We ran HSE06 on r2SCAN geometries on a Ga atom (neighbours O at 1.83 and 1.85 Å; H at 1.58 Å; nearest metal In at 3.11 Å; 1.58 Å from the defect) at an O vacancy holding one H (charge 0; as H on metal; the missing O was bonded to 3 Ga; nearest metals Ga at 1.8 Å, Ga at 2.1 Å, Ga at 2.3 Å, Ga at 3.2 Å and Ga at 3.3 Å) in non-crystalline In-Ga oxide of metal composition In:Ga = 1:5 (remark: not checked against measurements; a learned potential made the glass; it may ionize in a larger cell; this method's Ga and In couplings were 30 to 70% too small in two measured radicals; the isotropic part lacks core polarization; this form is never the stable one in HSE06) and found that its isotropic hyperfine parameter for ⁶⁹Ga is 695 MHz, its smallest-magnitude principal value of the ⁶⁹Ga hyperfine tensor is 645 MHz, its ⁶⁹Ga hyperfine coupling Ayy (intermediate-magnitude principal value) is 646 MHz and its largest-magnitude principal value of the ⁶⁹Ga hyperfine tensor is 794 MHz.